A C atom (bonded to 2 C and 2 Co) of intact adsorbed dicobalt hexacarbonyl tert-butylacetylene on clean amorphous InGaZnO4 (0.86 nm⁻² coverage) was studied in PBEsol ΔSCF on r2SCAN+rVV10 geometries (remark: not checked against measurements; one small patch, and a learned potential made the glass), where its core-level C 1s binding-energy shift (relative to C bonded to 2 C and 2 Co in gaseous CCTBA) equals -0.19 eV.